First-principles data

YAlGa₂N₄ (space group I4̄, No. 82), +0.8% uniaxial strain parallel to [001] by optB88-vdW → computed band gap 2.0 eV